{"formula": "MoSeTe", "case": "free-standing 2D crystal", "xc": "PW91", "remark": "doubtful", "CBM depth below vacuum [eV]": 4.3}